HSE06 run on full-Heusler Ru2MnSi finished: volume = 12.8 Å³/atom